DFT results

| compound | space group | method | result |
|---|---|---|---|
| Na₃BS₃ | R3̄c | PBE | shear elastic modulus 6 GPa |
| TlF | Fm3̄m | r2SCAN | shear elastic modulus 10 GPa; E 28 GPa |